Experiment gives Sr4Ga(CN2)N3 (monoclinic) a density of 4.532 g/cm³ (150 K, calculated from X-ray cell). Calculations on Sr4Ga(CN2)N3 (P2_1/c) with r²SCAN yield a mass density of 4.52 g/cc, an energy above the lowest-energy combination of other phases of -12 meV atom⁻¹ and a cohesive energy (E_coh) of 4.66 eV per atom.

With r2SCAN+rVV10, we obtain for Rb2Pt3Se4 (rubidium platinum selenide) (Fmmm) a mass density of 7.41 g/cc, an energy above the lowest-energy combination of other phases of 14 meV atom⁻¹ and a cohesive energy (E_coh) of 4.19 eV per atom.

With r²SCAN, we obtain for SrMgBiH (strontium magnesium bismuth hydride) (P3m1) a mass density of 5.40 g/cc and an energy above the lowest-energy combination of other phases of 39 meV atom⁻¹.

As measured, K2PdCl4 (P4/mmm) has a density of 2.67 g/cm³ (flotation). With r²SCAN, we obtain for K2PdCl4 (potassium palladium chloride) (P4/mmm) a mass density of 2.65 g/cc, an energy above the lowest-energy combination of other phases of -56 meV atom⁻¹ and a cohesive energy (E_coh) of 3.19 eV per atom.

Calculations on Nb4C3 (R-3m) with r²SCAN yield a mass density of 7.74 g/cc, an energy above the lowest-energy combination of other phases of 27 meV atom⁻¹, a cohesive energy (E_coh) of 7.59 eV per atom and a N(EF) of 0.26 per eV per atom.

With r²SCAN, we obtain for LiSr3NbN4 (Pnna) a mass density of 4.61 g/cc, an energy above the lowest-energy combination of other phases of 24 meV atom⁻¹ and a cohesive energy (E_coh) of 4.71 eV per atom.

With DFT-LDA, we obtain for K2CaSiO4 (I-4) a mass density of 2.81 g/cc.

Calculations on Cd(OH)F (Pmn2_1) with optB86b-vdW yield a mass density of 5.30 g/cc and an energy above the lowest-energy combination of other phases of 12 meV atom⁻¹.

Experimentally, CdAl2S4 (thiogallate, I-4) has a density of 3.06 g/cm³. With r²SCAN, we obtain for CdAl2S4 (cadmium aluminum sulfide) (I-42m) a mass density of 3.11 g/cc and a cohesive energy (E_coh) of 4.00 eV per atom.

Calculations on NiPdZn2 intermetallic (I4/mmm) with GGA-PBEsol yield a mass density of 9.70 g/cc and a N(EF) of 0.25 per eV per atom.

With r²SCAN, we obtain for CaMg2Pd intermetallic (Cmcm) a mass density of 3.51 g/cc, an energy above the lowest-energy combination of other phases of -10 meV atom⁻¹, a cohesive energy (E_coh) of 2.88 eV per atom and a N(EF) of 0.56 per eV per atom.

With DFT-LDA, we obtain for Zr7Sn intermetallic (P4/mmm) a mass density of 7.36 g/cc and a N(EF) of 1.04 per eV per atom.

Calculations on Ba2IrSiC6 (P-6m2) with r²SCAN yield a mass density of 5.84 g/cc, an energy above the lowest-energy combination of other phases of 34 meV atom⁻¹, a cohesive energy (E_coh) of 6.47 eV per atom and a N(EF) of 0.31 per eV per atom.

Calculations on Cu2Al2Se3S (C2) with r²SCAN yield a mass density of 4.50 g/cc, an energy above the lowest-energy combination of other phases of 4 meV atom⁻¹ and a cohesive energy (E_coh) of 3.99 eV per atom.

With r²SCAN, we obtain for MgCu2Al intermetallic (Fm-3m) a mass density of 5.37 g/cc, an energy above the lowest-energy combination of other phases of 53 meV atom⁻¹, a cohesive energy (E_coh) of 3.46 eV per atom and a N(EF) of 0.22 per eV per atom.

With r2SCAN+D4, we obtain for NH4GaF4 (I-4c2) a mass density of 3.16 g/cc and an energy above the lowest-energy combination of other phases of -34 meV atom⁻¹.